compound	symmetry	system	theory	remark	E_b of one added H atom [eV]	lattice volume expansion due to a single hydrogen interstitial [Å³]	change in total magnetic moment of the cell on adding one H atom [Bohr magnetons]
SmRh2B2C	I4/mmm, tetragonal	H(i) defect	r²SCAN	4f moments left out	-0.43	2.3	0.00
Gd-Pt compound GdPt	Pnma, orthorhombic	H(i) defect	r²SCAN	-	0.08	3.8	-0.11
Nb-Co-Ga compound NbCoGa5	P4/mmm, tetragonal	H(i) defect	BEEF-vdW	-	-0.54	12.7	0.00
Ba-La-Al compound BaLaAl4	P6/mmm, hexagonal	H(i) defect	r²SCAN	-	0.60	-2.7	0.00
Ca-Ni-Rh compound Ca3Ni8Rh	R-3m, rhombohedral	H(i) defect	r²SCAN	-	0.40	3.0	-0.35
LuRe2SiC	Cmcm	interstitial H	r²SCAN	-	-0.72	2.3	0.00
SrYPd2	P4/mmm	interstitial H	r²SCAN	-	0.57	1.7	0.00
LaB6 (lanthanum hexaboride)	Pm-3m, cubic	H(i) defect	r²SCAN	-	-1.46	3.4	0.00